Computed values

ZnSe [P3m1] by DFT-r2SCAN -> calculated band gap 1.88 eV [lab value: ZnSe (zincblende, F-43m): band gap 2.67 eV]
CaGeO$_{3}$ [#221], at the lattice parameters of CaSiO$_{3}$ by DFT-r2SCAN -> calculated band gap 3.69 eV
Pb2HfZrO6 [P1] by evGW0@r2SCAN (remark: doubtful: the cells may differ in a second way, such as a distortion that only some of them made, so their differences needn't come from the stated change) -> calculated band gap 3.41 eV
AlGaSb$_{2}$O$_{8}$ [#3], +1% equibiaxial strain in (001), other strain components zero by rev-vdW-DF2 -> calculated band gap 1.65 eV